Calculated properties

bismuth-V was studied in PET-OMat-S (machine-learned potential), where its energy relative to the R-3m phase equals 229.5 meV atom⁻¹.
Within LDA, thallium indium disulfide-III (space group #194) (remark: doubtful: it includes the strain energy of another functional's geometry) is found to have an energy relative to the R-3m phase of -2.67 meV atom⁻¹.